First-principles data

Ba3LaS4 [P2/c]
functional: r2SCAN+rVV10
formation energy: -2.4 eV/atom